- Ba2TiO4 in I4/mmm: PET-MAD-S 1.6 (machine-learned potential) VRH shear modulus G 62.09 GPa, Young's modulus E in the Hill approximation 157.0 GPa, elastic stiffness coefficient c<sub>11</sub> 211.2 GPa, elastic stiffness coefficient c<sub>12</sub> 73.55 GPa, elastic stiffness coefficient c<sub>13</sub> 63.93 GPa, elastic stiffness coefficient c<sub>33</sub> 179.1 GPa
- cubic Cs<sub>2</sub>CdPbF<sub>6</sub> in Fm-3m: PET-MAD-S 1.6 (machine-learned potential) VRH shear modulus G 21.67 GPa, Young's modulus E in the Hill approximation 57.02 GPa, elastic stiffness coefficient c<sub>11</sub> 103.0 GPa, elastic stiffness coefficient c<sub>12</sub> 25.85 GPa, elastic stiffness coefficient c<sub>44</sub> 14.43 GPa, Voigt-Reuss-Hill Poisson ratio ν<sub>VRH</sub> 0.316
- tetragonal MoCoAl<sub>2</sub> in P4/mmm: MACE-MPA-0 (machine-learned potential) VRH shear modulus G 67.73 GPa, Young's modulus E in the Hill approximation 179.6 GPa, elastic stiffness coefficient c<sub>11</sub> 254.4 GPa, elastic stiffness coefficient c<sub>12</sub> 133.8 GPa, elastic stiffness coefficient c<sub>13</sub> 143.4 GPa, elastic stiffness coefficient c<sub>33</sub> 202.4 GPa
- zinc-blende indium monoarsenide: PBE VRH shear modulus G 25.18 GPa, Young's modulus E in the Hill approximation 64.38 GPa, ΔE relative to the WZ phase -8.96 meV/atom; vs measured: shear modulus 28 GPa, Young's modulus 74 GPa
- trigonal ZnSnPAs in P3m1: PBEsol VRH shear modulus G 31.91 GPa, Young's modulus E in the Hill approximation 81.63 GPa, elastic stiffness coefficient c<sub>11</sub> 120.3 GPa, elastic stiffness coefficient c<sub>12</sub> 45.81 GPa, elastic stiffness coefficient c<sub>13</sub> 25.31 GPa, elastic stiffness coefficient c<sub>33</sub> 122.3 GPa
- CrFePt2Ni4 in Pmmm: PET-OMat-S (machine-learned potential) VRH shear modulus G 94.54 GPa, Young's modulus E in the Hill approximation 236.9 GPa, Voigt-Reuss-Hill Poisson ratio ν<sub>VRH</sub> 0.253, longitudinal wave speed c<sub>L</sub> in a polycrystal 4.835 km/s, shear sound speed (polycrystalline) 2.781 km/s, Debye temperature derived from elastic moduli 396.8 K
- trigonal Ga<sub>3</sub>PAsSb in P3m1: r2SCAN VRH shear modulus G 42.47 GPa, Young's modulus E in the Hill approximation 105.2 GPa, elastic stiffness coefficient c<sub>11</sub> 128.0 GPa, elastic stiffness coefficient c<sub>12</sub> 39.98 GPa, elastic stiffness coefficient c<sub>13</sub> 31.30 GPa, elastic stiffness coefficient c<sub>33</sub> 142.5 GPa
- cubic InB<sub>3</sub>P<sub>4</sub> in P-43m: LDA (remark: doubtful) VRH shear modulus G 78.75 GPa, Young's modulus E in the Hill approximation 196.4 GPa, elastic stiffness coefficient c<sub>11</sub> 219.0 GPa, elastic stiffness coefficient c<sub>12</sub> 84.74 GPa, elastic stiffness coefficient c<sub>44</sub> 87.62 GPa, Voigt-Reuss-Hill Poisson ratio ν<sub>VRH</sub> 0.247
- cubic Sr<sub>2</sub>FeSO<sub>6</sub> in Fm-3m: PET-OMat-S (machine-learned potential) VRH shear modulus G 62.71 GPa, Young's modulus E in the Hill approximation 163.1 GPa, elastic stiffness coefficient c<sub>11</sub> 189.0 GPa, elastic stiffness coefficient c<sub>12</sub> 109.5 GPa, elastic stiffness coefficient c<sub>44</sub> 85.12 GPa
- tetragonal TiHfCN in P4/mmm: PET-OMAD-S (machine-learned potential) VRH shear modulus G 173.1 GPa, Young's modulus E in the Hill approximation 420.6 GPa, elastic stiffness coefficient c<sub>11</sub> 457.5 GPa, elastic stiffness coefficient c<sub>12</sub> 161.3 GPa, elastic stiffness coefficient c<sub>13</sub> 95.24 GPa, elastic stiffness coefficient c<sub>33</sub> 599.1 GPa
- ZrZn3 in Fm-3m: PET-MAD-S 1.6 (machine-learned potential) VRH shear modulus G 25.14 GPa, Young's modulus E in the Hill approximation 69.02 GPa, elastic stiffness coefficient c<sub>11</sub> 123.4 GPa, elastic stiffness coefficient c<sub>12</sub> 75.57 GPa, elastic stiffness coefficient c<sub>13</sub> 72.16 GPa, elastic stiffness coefficient c<sub>33</sub> 125.9 GPa
- ScCu2InO4 in C2/m: MACE-MPA-0 (machine-learned potential) VRH shear modulus G 34.54 GPa, Young's modulus E in the Hill approximation 94.43 GPa, Voigt-Reuss-Hill Poisson ratio ν<sub>VRH</sub> 0.367, longitudinal wave speed c<sub>L</sub> in a polycrystal 5.573 km/s, shear sound speed (polycrystalline) 2.554 km/s, Debye temperature derived from elastic moduli 357.6 K